First-principles data

Formula & System & Method & Remark & Electron binding energy of occupied level 13, numbered downward from the highest with degenerate levels taken together [eV] & Electron binding energy of occupied level 14, numbered downward from the highest with degenerate levels taken together [eV] & Electron binding energy of occupied level 15, numbered downward from the highest with degenerate levels taken together [eV] & Electron binding energy of occupied level 16, numbered downward from the highest with degenerate levels taken together [eV] & Electron binding energy of occupied level 17, numbered downward from the highest with degenerate levels taken together [eV] & Electron binding energy of occupied level 18, numbered downward from the highest with degenerate levels taken together [eV] \\
\hline
gaseous Co(EtCp)2 & name: bis(ethylcyclopentadienyl)cobalt & G0W0@ωB97X-D3(BJ)//ωB97X-D3(BJ) & not checked against measurements & 10.2 & 12.0 & 12.1 & 12.5 & 12.9 & 13.0 \\